Calculated properties

[r2SCAN meta-GGA] Ti8Tc3Ni5 (Pm-3m): density = 7.24 g/cm3, formation energy with respect to competing phases = 27 meV atom⁻¹, cohesive energy Ec = 5.43 eV per atom, DOS(EF) = 0.84 per eV per atom
[r²SCAN+rVV10] TaCN3 (P6_3/m): density = 7.35 g/cm3, formation energy with respect to competing phases = 93 meV atom⁻¹, cohesive energy Ec = 6.71 eV per atom
[r2SCAN meta-GGA] TiTa2N3 (R-3m): density = 12.22 g/cm3, formation energy with respect to competing phases = 79 meV atom⁻¹, cohesive energy Ec = 7.30 eV per atom, DOS(EF) = 0.40 per eV per atom
[r²SCAN+U] InTiIrO5 (P-1): density = 7.61 g/cm3, formation energy with respect to competing phases = 166 meV atom⁻¹
[r2SCAN meta-GGA] K2Na2VMo3O12 (P4mm): density = 4.72 g/cm3, formation energy with respect to competing phases = 46 meV atom⁻¹, cohesive energy Ec = 5.23 eV per atom, DOS(EF) = 0.18 per eV per atom
[r²SCAN+rVV10] TiAlAs2 (Pnma): density = 4.87 g/cm3, formation energy with respect to competing phases = 328 meV atom⁻¹, cohesive energy Ec = 4.21 eV per atom, DOS(EF) = 0.31 per eV per atom
[r2SCAN meta-GGA] monoclinic Sr2MnMoO6: density = 5.53 g/cm3, formation energy with respect to competing phases = -3 meV atom⁻¹, cohesive energy Ec = 5.63 eV per atom; vs measured: Sr2MnMoO6 ((NH4)3FeF6 type, Fm-3m): density 5.516 g/cm³ (X-ray density)
[r2SCAN meta-GGA] Sr2YBiO6 (Pn-3): density = 6.29 g/cm3, formation energy with respect to competing phases = 32 meV atom⁻¹, cohesive energy Ec = 5.34 eV per atom
[r²SCAN+U] TiSi2O5 (Immm): density = 2.80 g/cm3, formation energy with respect to competing phases = 180 meV atom⁻¹
[r2SCAN meta-GGA] Sr5As2O2 (Ima2): density = 4.25 g/cm3, cohesive energy Ec = 4.33 eV per atom
[r2SCAN meta-GGA] SrMo2O4 (P-1): density = 6.34 g/cm3, formation energy with respect to competing phases = 56 meV atom⁻¹
[r²SCAN+U] SrCoO2F (Pna2_1): density = 5.35 g/cm3, formation energy with respect to competing phases = 118 meV atom⁻¹
[r2SCAN meta-GGA] hcp FeH (P6_3/mmc): density = 6.93 g/cm3, formation energy with respect to competing phases = 73 meV atom⁻¹, cohesive energy Ec = 3.43 eV per atom, DOS(EF) = 0.39 per eV per atom
[r2SCAN meta-GGA] Rh2MnAl (P4/mmm): density = 8.77 g/cm3, formation energy with respect to competing phases = 15 meV atom⁻¹, cohesive energy Ec = 5.26 eV per atom, DOS(EF) = 0.43 per eV per atom
[r²SCAN+U] CaAg2VO4 (P-1): density = 5.14 g/cm3, formation energy with respect to competing phases = 66 meV atom⁻¹, DOS(EF) = 0.03 per eV per atom
[r2SCAN meta-GGA] Cu5RuO4 (C2/c): density = 6.62 g/cm3, formation energy with respect to competing phases = 133 meV atom⁻¹, cohesive energy Ec = 4.25 eV per atom, DOS(EF) = 0.22 per eV per atom
[r²SCAN+U] Sr2CoPdO4 (P4/mmm): density = 4.85 g/cm3, formation energy with respect to competing phases = 311 meV atom⁻¹, DOS(EF) = 0.23 per eV per atom
[r2SCAN meta-GGA] MnFe3Co3Rh (P4/mbm): density = 8.62 g/cm3, cohesive energy Ec = 4.85 eV per atom, DOS(EF) = 0.202 per eV per atom
[r2SCAN meta-GGA] Co6B (Pmmn): density = 8.57 g/cm3, formation energy with respect to competing phases = 31 meV atom⁻¹, cohesive energy Ec = 4.99 eV per atom, DOS(EF) = 0.77 per eV per atom
[r2SCAN meta-GGA] SrScZrN3 (Pmmn): density = 5.01 g/cm3, formation energy with respect to competing phases = 129 meV atom⁻¹, cohesive energy Ec = 5.95 eV per atom
[r²SCAN+rVV10] MoSe4 (P2_1): density = 5.50 g/cm3, cohesive energy Ec = 3.79 eV per atom
[rev-vdW-DF2] (CH3F)2(Cl2) (P2_1/c): density = 1.47 g/cm3, formation energy with respect to competing phases = 268 meV atom⁻¹
[HSE06 hybrid DFT] Cs4Ag2VPS8 (C2): density = 3.46 g/cm3, formation energy with respect to competing phases = 9 meV atom⁻¹
[r2SCAN meta-GGA] Al2RhO5 (P4/mmm): density = 4.46 g/cm3, formation energy with respect to competing phases = 283 meV atom⁻¹, cohesive energy Ec = 5.50 eV per atom, DOS(EF) = 0.10 per eV per atom
[r2SCAN meta-GGA] TiRu2O6 (P21/c): density = 6.10 g/cm3, formation energy with respect to competing phases = 12 meV atom⁻¹, cohesive energy Ec = 5.71 eV per atom, DOS(EF) = 0.28 per eV per atom
[r2SCAN meta-GGA] Sr2Zn2TiN4 (Ccce): density = 5.41 g/cm3, formation energy with respect to competing phases = 87 meV atom⁻¹, cohesive energy Ec = 4.24 eV per atom
[r2SCAN meta-GGA] AgZn2AlO4 (I-42m): density = 5.65 g/cm3, formation energy with respect to competing phases = 91 meV atom⁻¹, cohesive energy Ec = 4.41 eV per atom
[r2SCAN meta-GGA] Cu4WO5 (Pma2): density = 6.63 g/cm3, formation energy with respect to competing phases = 37 meV atom⁻¹, cohesive energy Ec = 4.97 eV per atom
[r²SCAN+U] Ni10Si3O16 (R-3m): density = 5.65 g/cm3
[r2SCAN meta-GGA] Y2Cu5Bi (Cmcm): density = 7.82 g/cm3, formation energy with respect to competing phases = 46 meV atom⁻¹, cohesive energy Ec = 4.13 eV per atom, DOS(EF) = 0.40 per eV per atom
[r2SCAN meta-GGA] HfW4C5 (P6_3/mmc): density = 15.09 g/cm3, formation energy with respect to competing phases = 47 meV atom⁻¹, cohesive energy Ec = 7.94 eV per atom, DOS(EF) = 0.10 per eV per atom
[r²SCAN+rVV10] CoSb2Te5 (P3): density = 6.54 g/cm3, formation energy with respect to competing phases = 29 meV atom⁻¹, cohesive energy Ec = 3.01 eV per atom, DOS(EF) = 0.24 per eV per atom